Calculated properties

Compound  Symmetry  System  Theory  Remark  Result
zinc-blende gallium arsenide  -  carbon–selenium defect pair (C_As–Se_As), in its lowest form at each charge  DD-r2SCAN  -  minimum principal component of the elastic dipole tensor for q = 0 (positive = expansive) -11.7 eV; P2 (q = 0), elastic dipole tensor eigenvalue with P1 ≤ P2 ≤ P3 (positive for expansion) -11.7 eV; maximum eigenvalue of the elastic dipole tensor Pij for q = 0 (positive = expansive) -10.2 eV
Al₃Ir  No. 194  Na3As-type structure, in shear on (01-10) along [2-1-10], other stresses relaxed  DFT (r2SCAN)  this method missed its lab check  theoretical strength as a fraction of the shear modulus (τth/μ) 0.300
Ga vacancy near the Al₂O₃/In₀.₅Ga₀.₅As(110) interface  -  9.1 Å into the In0.5Ga0.5As from interface 2, the lower (110) face of In0.5Ga0.5As against Al2O3, at a site bonded to 4 As  TASK  one site in one model; the same calculation in HSE06 missed its lab check  spacing of the (q/q−1) and (q+1/q) charge transition levels, U_eff = ε(q/q−1) − ε(q+1/q), at q = -2 0.28 eV
clean Sc₂O₃(111) surface of the bixbyite phase  -  reaction Sc(hfac)2* + Hhfac(g) → Sc(hfac)3* + H* (on O) at a top Sc atom (originally bonded to 5 O), 1.67 nm² cell  ωB97M-V//r2SCAN+rVV10  not checked against measurements; a state may be metastable; crowded by its periodic images; the last uptake includes an O atom's return to its site  reaction energy of ligand uptake -2.04 eV